{"formula": "tetragonal CaZrN2", "sg": "P4/mmm", "case": "P2/m order with 67% unlike pairs", "xc": "PET-OMAD-S (machine-learned potential)", "ΔE relative to the R-3m configuration [meV atom⁻¹]": 233.2}